Computed values

Formula; Space group; Functional; Remark; Bulk modulus [GPa]
Pt2RhCo4Ni; P4/mmm; r2SCAN meta-GGA; -; 213
In4GaP5; I-4; SevenNet-l3i5+D3(BJ) (machine-learned potential); -; 62
In5Ga2Sb7; R3m; MACE-MPA-0 (machine-learned potential); -; 43
TiCuCaH6; F-43m; PET-OMat-S (machine-learned potential); -; 59
Nb2Ti2BiSb; I4mm; GGA-PBEsol; -; 92
Li2InBS4; Ama2; PET-MAD-S 1.6 (machine-learned potential); -; 48
CdBaNaSb; F-43m; GGA-PBEsol; -; 28
Au2TaNb2; I4/mmm; GGA-PBEsol; -; 202
TeSbCl; P3m1; MACE-MPA-0+D3(BJ) (machine-learned potential); -; 21
C7H6BrN3O4S2; P1; r²SCAN+D3(BJ); -; 19
Hg4PbCdSe2Te4; C2; MACE-MPA-0+D3(BJ) (machine-learned potential); doubtful: it relaxed to a cell whose proportions differ from the given one's by over 8%; 22
AlB4N3As2; R3m; PET-MAD-S 1.6 (machine-learned potential); -; 188